- diffusion of the Si self-interstitial along the (103)[010] symmetric tilt grain boundary in C11b WSi2: DFT (r2SCAN) (remark: not checked against measurements) segregation energy of the defect from the WSi$_2$ lattice interior (negative = trapped at the boundary) -1.06 eV